At the r²SCAN+rVV10 level, kermesite (Sb2OS2) (space group P-1) shows a rms displacement at 298 K (Sb, a) of 0.121 Å, a rms displacement at 298 K (Sb, b) of 0.104 Å, a rms displacement at 298 K (Sb, c) of 0.118 Å, a rms displacement at 298 K (O, a) of 0.157 Å, a rms displacement at 298 K (O, b) of 0.081 Å and a rms displacement at 298 K (O, c) of 0.114 Å.
According to DFT (r2SCAN), LaB2O4F (space group Pbca, #61) has a rms displacement at 298 K (O, a) of 0.149 Å, a rms displacement at 298 K (O, b) of 0.088 Å, a rms displacement at 298 K (O, c) of 0.086 Å, a rms displacement at 298 K (F, a) of 0.093 Å, a rms displacement at 298 K (F, b) of 0.121 Å and a rms displacement at 298 K (F, c) of 0.130 Å.
According to DFT (r2SCAN), BaPtGeO6 (space group P312, #149) has a rms displacement at 298 K (Ba, c) of 0.078 Å, a rms displacement at 298 K (Ba, perpendicular to c) of 0.106 Å, a rms displacement at 298 K (Pt, c) of 0.075 Å, a rms displacement at 298 K (Pt, perpendicular to c) of 0.064 Å, a rms displacement at 298 K (Ge, c) of 0.088 Å and a rms displacement at 298 K (Ge, perpendicular to c) of 0.070 Å.
At the r²SCAN+rVV10 level, Mg2CdTeSe2 (space group Cmc21, #36) shows a rms displacement at 298 K (Mg, a) of 0.132 Å, a rms displacement at 298 K (Mg, b) of 0.128 Å, a rms displacement at 298 K (Mg, c) of 0.134 Å, a rms displacement at 298 K (Cd, a) of 0.138 Å, a rms displacement at 298 K (Cd, b) of 0.145 Å and a rms displacement at 298 K (Cd, c) of 0.151 Å.
According to DFT (r2SCAN), YCuHfS4 (space group Imma, #74) has a rms displacement at 298 K (Hf, a) of 0.081 Å, a rms displacement at 298 K (Hf, b) of 0.092 Å, a rms displacement at 298 K (Hf, c) of 0.082 Å, a rms displacement at 298 K (S, a) of 0.085 Å, a rms displacement at 298 K (S, b) of 0.091 Å and a rms displacement at 298 K (S, c) of 0.087 Å.
According to r²SCAN+U, Ca2MnSbO6 (space group P21/m, #11) has a rms displacement at 298 K (Ca, a) of 0.088 Å, a rms displacement at 298 K (Ca, b) of 0.083 Å, a rms displacement at 298 K (Ca, c) of 0.080 Å, a rms displacement at 298 K (Mn, a) of 0.071 Å, a rms displacement at 298 K (Mn, b) of 0.058 Å and a rms displacement at 298 K (Mn, c) of 0.065 Å.
At the DFT (r2SCAN) level, Sc4N2S3 (space group C2/m, #12) shows a rms displacement at 298 K (S, a) of 0.077 Å, a rms displacement at 298 K (S, b) of 0.071 Å and a rms displacement at 298 K (S, c) of 0.082 Å.
At the DFT (r2SCAN) level, CuMg2(AsO4)2 (space group P-1, #2) shows a rms displacement at 298 K (Cu, a) of 0.069 Å, a rms displacement at 298 K (Cu, b) of 0.080 Å, a rms displacement at 298 K (Cu, c) of 0.097 Å, a rms displacement at 298 K (Mg, a) of 0.088 Å, a rms displacement at 298 K (Mg, b) of 0.086 Å and a rms displacement at 298 K (Mg, c) of 0.082 Å.
At the DFT (r2SCAN) level, Zr3Si (space group P42/n) shows a rms displacement at 298 K (Zr, c) of 0.078 Å, a rms displacement at 298 K (Zr, perpendicular to c) of 0.074 Å, a rms displacement at 298 K (Si, c) of 0.073 Å and a rms displacement at 298 K (Si, perpendicular to c) of 0.074 Å.
According to DFT (r2SCAN), BaZn2(AsO4)2 (space group R-3, #148) has a rms displacement at 298 K (O, c) of 0.109 Å and a rms displacement at 298 K (O, perpendicular to c) of 0.091 Å.
According to DFT (r2SCAN), Ba2YAlO5 (space group P21/c, #14) has a rms displacement at 298 K (Al, a) of 0.067 Å, a rms displacement at 298 K (Al, b) of 0.067 Å, a rms displacement at 298 K (Al, c) of 0.069 Å, a rms displacement at 298 K (O, a) of 0.099 Å, a rms displacement at 298 K (O, b) of 0.107 Å and a rms displacement at 298 K (O, c) of 0.103 Å.
At the r²SCAN+rVV10 level, Ba4TeSeI2 (space group P2/m, #10) shows a rms displacement at 298 K (Ba, a) of 0.123 Å, a rms displacement at 298 K (Ba, b) of 0.120 Å, a rms displacement at 298 K (Ba, c) of 0.124 Å, a rms displacement at 298 K (Te, a) of 0.112 Å, a rms displacement at 298 K (Te, b) of 0.110 Å and a rms displacement at 298 K (Te, c) of 0.126 Å.
At the DFT (r2SCAN) level, Li3LaAs2 (space group P-3m1, #164) shows a rms displacement at 298 K (Li, c) of 0.141 Å, a rms displacement at 298 K (Li, perpendicular to c) of 0.139 Å, a rms displacement at 298 K (La, c) of 0.083 Å, a rms displacement at 298 K (La, perpendicular to c) of 0.082 Å, a rms displacement at 298 K (As, c) of 0.089 Å and a rms displacement at 298 K (As, perpendicular to c) of 0.087 Å.
At the DFT (r2SCAN) level, MnInHfS3 (space group Cmcm, #63) shows a rms displacement at 298 K (Mn, a) of 0.121 Å, a rms displacement at 298 K (Mn, b) of 0.136 Å, a rms displacement at 298 K (Mn, c) of 0.086 Å, a rms displacement at 298 K (In, a) of 0.185 Å, a rms displacement at 298 K (In, b) of 0.140 Å and a rms displacement at 298 K (In, c) of 0.208 Å.
At the DFT (r2SCAN) level, WCo7 (space group P-6m2, #187) shows a rms displacement at 298 K (W, c) of 0.062 Å, a rms displacement at 298 K (W, perpendicular to c) of 0.056 Å, a rms displacement at 298 K (Co, c) of 0.066 Å and a rms displacement at 298 K (Co, perpendicular to c) of 0.066 Å.
At the r²SCAN+rVV10 level, SrAl2Se2S2 (space group Cccm, #66) shows a rms displacement at 298 K (Se, a) of 0.093 Å, a rms displacement at 298 K (Se, b) of 0.119 Å, a rms displacement at 298 K (Se, c) of 0.094 Å, a rms displacement at 298 K (S, a) of 0.095 Å, a rms displacement at 298 K (S, b) of 0.096 Å and a rms displacement at 298 K (S, c) of 0.117 Å.
At the r²SCAN+U level, Mg14NiCoO16 (space group Pmmm, #47) shows a rms displacement at 298 K (Co, a) of 0.059 Å, a rms displacement at 298 K (Co, b) of 0.059 Å, a rms displacement at 298 K (Co, c) of 0.060 Å, a rms displacement at 298 K (O, a) of 0.063 Å, a rms displacement at 298 K (O, b) of 0.063 Å and a rms displacement at 298 K (O, c) of 0.063 Å.
According to DFT (r2SCAN), AgCuIn2S4 (space group I-4, #82) has a rms displacement at 298 K (Ag, c) of 0.160 Å, a rms displacement at 298 K (Ag, perpendicular to c) of 0.167 Å, a rms displacement at 298 K (Cu, c) of 0.142 Å, a rms displacement at 298 K (Cu, perpendicular to c) of 0.142 Å, a rms displacement at 298 K (In, c) of 0.108 Å and a rms displacement at 298 K (In, perpendicular to c) of 0.113 Å.
According to r²SCAN+U, NiCrF6 (space group R-3, #148) has a rms displacement at 298 K (Ni, c) of 0.079 Å, a rms displacement at 298 K (Ni, perpendicular to c) of 0.081 Å, a rms displacement at 298 K (Cr, c) of 0.071 Å, a rms displacement at 298 K (Cr, perpendicular to c) of 0.075 Å, a rms displacement at 298 K (F, c) of 0.107 Å and a rms displacement at 298 K (F, perpendicular to c) of 0.103 Å.
At the r²SCAN+rVV10 level, Sn2TeAt2 (space group R-3m) shows a rms displacement at 298 K (Sn, c) of 0.151 Å, a rms displacement at 298 K (Sn, perpendicular to c) of 0.135 Å, a rms displacement at 298 K (Te, c) of 0.114 Å, a rms displacement at 298 K (Te, perpendicular to c) of 0.105 Å, a rms displacement at 298 K (At, c) of 0.133 Å and a rms displacement at 298 K (At, perpendicular to c) of 0.132 Å.
According to r²SCAN+U, Mg3FeSi2O8 (space group Pmc21) has a rms displacement at 298 K (Si, a) of 0.063 Å, a rms displacement at 298 K (Si, b) of 0.053 Å, a rms displacement at 298 K (Si, c) of 0.064 Å, a rms displacement at 298 K (O, a) of 0.074 Å, a rms displacement at 298 K (O, b) of 0.068 Å and a rms displacement at 298 K (O, c) of 0.077 Å.
At the DFT (r2SCAN) level, tetragonal yttrium disilicide shows a rms displacement at 298 K (Y, c) of 0.112 Å, a rms displacement at 298 K (Y, perpendicular to c) of 0.093 Å, a rms displacement at 298 K (Si, c) of 0.111 Å and a rms displacement at 298 K (Si, perpendicular to c) of 0.100 Å.
At the DFT (r2SCAN) level, CaNbF7 (space group P21/m, #11) shows a rms displacement at 298 K (F, a) of 0.120 Å, a rms displacement at 298 K (F, b) of 0.133 Å and a rms displacement at 298 K (F, c) of 0.121 Å.
At the r²SCAN+U level, ZnCo3F8 (space group C222, #21) shows a rms displacement at 298 K (F, a) of 0.119 Å, a rms displacement at 298 K (F, b) of 0.109 Å and a rms displacement at 298 K (F, c) of 0.111 Å.
At the DFT (r2SCAN) level, GaSnO(BO3) (space group Pnma) shows a rms displacement at 298 K (Ga, a) of 0.078 Å, a rms displacement at 298 K (Ga, b) of 0.057 Å, a rms displacement at 298 K (Ga, c) of 0.072 Å, a rms displacement at 298 K (Sn, a) of 0.085 Å, a rms displacement at 298 K (Sn, b) of 0.080 Å and a rms displacement at 298 K (Sn, c) of 0.074 Å.
According to DFT (r2SCAN), Cd2GeP4 (space group Pnma, #62) has a rms displacement at 298 K (Cd, a) of 0.122 Å, a rms displacement at 298 K (Cd, b) of 0.125 Å, a rms displacement at 298 K (Cd, c) of 0.104 Å, a rms displacement at 298 K (Ge, a) of 0.097 Å, a rms displacement at 298 K (Ge, b) of 0.083 Å and a rms displacement at 298 K (Ge, c) of 0.089 Å.
According to r²SCAN+rVV10, SiNF (space group Pmn21) has a rms displacement at 298 K (Si, a) of 0.054 Å, a rms displacement at 298 K (Si, b) of 0.101 Å, a rms displacement at 298 K (Si, c) of 0.058 Å, a rms displacement at 298 K (N, a) of 0.057 Å, a rms displacement at 298 K (N, b) of 0.116 Å and a rms displacement at 298 K (N, c) of 0.060 Å.
According to r²SCAN+U, Ba4Mn2O7 (space group Cmce, #64) has a rms displacement at 298 K (O, a) of 0.085 Å, a rms displacement at 298 K (O, b) of 0.095 Å and a rms displacement at 298 K (O, c) of 0.094 Å.
At the r²SCAN+rVV10 level, Ca2ZnSbAs (space group P21/m) shows a rms displacement at 298 K (Sb, a) of 0.120 Å, a rms displacement at 298 K (Sb, b) of 0.093 Å, a rms displacement at 298 K (Sb, c) of 0.129 Å, a rms displacement at 298 K (As, a) of 0.111 Å, a rms displacement at 298 K (As, b) of 0.099 Å and a rms displacement at 298 K (As, c) of 0.120 Å.
According to DFT (r2SCAN), CuZn2F6 (space group P21/c) has a rms displacement at 298 K (F, a) of 0.106 Å, a rms displacement at 298 K (F, b) of 0.122 Å and a rms displacement at 298 K (F, c) of 0.113 Å.
At the r²SCAN+rVV10 level, Rb2Si2S5 (space group C2/c, #15) shows a rms displacement at 298 K (Rb, a) of 0.177 Å, a rms displacement at 298 K (Rb, b) of 0.178 Å, a rms displacement at 298 K (Rb, c) of 0.162 Å, a rms displacement at 298 K (Si, a) of 0.129 Å, a rms displacement at 298 K (Si, b) of 0.127 Å and a rms displacement at 298 K (Si, c) of 0.130 Å.
According to DFT (r2SCAN), åkermanite-type Sr2CuSi2O7 has a rms displacement at 298 K (Sr, c) of 0.094 Å, a rms displacement at 298 K (Sr, perpendicular to c) of 0.099 Å, a rms displacement at 298 K (Cu, c) of 0.148 Å, a rms displacement at 298 K (Cu, perpendicular to c) of 0.084 Å, a rms displacement at 298 K (Si, c) of 0.073 Å and a rms displacement at 298 K (Si, perpendicular to c) of 0.082 Å.